{"formula": "isolated In adatom at the A step of stepped Os(0001) (square microfacet)", "xc": "r²SCAN+rVV10", "remark": "this method missed its lab check on barriers", "activation energy for adatom hopping on the upper terrace [eV]": 0.059, "migration barrier along the step bottom, by hopping [eV]": 0.495, "Ehrlich–Schwöbel barrier via hopping (saddle-point energy at the step minus that on the terrace) [eV]": 0.086}
{"formula": "a single Ti adatom at a close-packed step of Rh(100)", "xc": "r²SCAN+rVV10", "remark": "this method missed its lab check on barriers; the program warned about an electronic state; the slab's magnetism may be an artefact", "activation energy for adatom hopping on the upper terrace [eV]": 0.747, "migration barrier along the step bottom, by hopping [eV]": 0.689, "energy barrier for an adatom at the upper step edge to hop down to the lower terrace [eV]": 1.326, "Ehrlich–Schwöbel barrier via hopping (saddle-point energy at the step minus that on the terrace) [eV]": 0.860, "activation energy for step descent via the exchange mechanism, starting at the upper edge [eV]": 0.743, "additional step-edge barrier for exchange descent, taken as descent saddle energy minus terrace saddle energy [eV]": 0.277}
{"formula": "isolated Mo adatom at the A step of stepped Pt(111) (square microfacet)", "xc": "PBEsol", "remark": "the same calculation in r2SCAN+rVV10 missed its lab check on barriers; the adatom is metastable, as it's lower once it enters or rearranges the surface; it may sink or react before it hops; functionals disagree on its spin", "activation energy for adatom hopping on the upper terrace [eV]": 0.268, "migration barrier along the step bottom, by hopping [eV]": 1.130, "energy barrier for an adatom at the upper step edge to hop down to the lower terrace [eV]": 1.164, "Ehrlich–Schwöbel barrier via hopping (saddle-point energy at the step minus that on the terrace) [eV]": 0.659, "additional step-edge barrier for exchange descent, taken as descent saddle energy minus terrace saddle energy [eV]": -0.363}